DFT results

Al(SCN)S (C2/m, #12) / r2SCAN+rVV10 / density 2.00 g/cm³ / cohesive energy 4.95 eV/atom